First-principles data

According to HSEsol, AgLaMg$_{2}$ (space group F$\bar{4}$3m, no. 216) has a computed band gap of 0.00 eV.
According to OFR2, CrF$_{6}$Sb (space group R$\bar{3}$, no. 148) (+1.5% shear, axes [1$\bar{1}$00] and [0001]) has a computed band gap of 2.12 eV.
According to LDA (VWN), MoPt (space group Pmma, no. 51) (+3.6% shear, axes [010] and [001]) has a computed band gap of 0.00 eV.
At the HSE06 level, ScInSe2 (space group P63/mmc) (on the lattice of ScInS2) (remark: doubtful) shows a computed band gap of 0.21 eV.